Simulation summary

## (001) K₄Ge(P₂S₆)₂ surface in C2/c, no. 15, KS-terminated, with 2 S beneath
r2SCAN+rVV10 results
vertical relaxation of surface sulfur (negative towards the centre of the slab): 0.00 Å
vertical relaxation of surface potassium (negative towards the centre of the slab): -0.27 Å

## (211) elemental silicon-III surface, terminated by half a plane of Si, with Si beneath
DFT (r2SCAN) results
vertical relaxation of surface silicon (negative towards the centre of the slab): -1.09 Å

## (110) SnV₄S₈ surface in F4̄3m, no. 216, terminated by S (out of VS), with half a plane of S, V (out of VS), SnV₂S₄, VS, 2 S, VS and SnV₂S₄ beneath
DFT (r2SCAN) results
vertical relaxation of surface sulfur (negative towards the centre of the slab): -0.08 Å

## (101̄0) La₃NiInS₇ surface in P6₃, no. 173, terminated by half a plane of Ni, with S beneath
DFT (r2SCAN) results
vertical relaxation of surface nickel (negative towards the centre of the slab): -0.65 Å

## PbZr3O7 in P21/m, (101) surface, ending in O over PbZr
DFT (r2SCAN) results
vertical relaxation of surface oxygen (negative towards the centre of the slab): -0.02 Å

## CaMg5As4 in P-3m1, (0001) surface, ending in half a plane of Mg over As
DFT (r2SCAN) results
vertical relaxation of surface magnesium (negative towards the centre of the slab): -0.78 Å

## (101̄2) LaAlSi₂ surface in P3̄m1, no. 164, Al-terminated, with LaSi₂ beneath
DFT (r2SCAN) results
vertical relaxation of surface aluminum (negative towards the centre of the slab): -0.38 Å

## (001) CuSiF₆·4H₂O surface in P2₁/c, no. 14, FH₂-terminated, with FO beneath
r2SCAN+rVV10 results
vertical relaxation of surface fluorine (negative towards the centre of the slab): -0.21 Å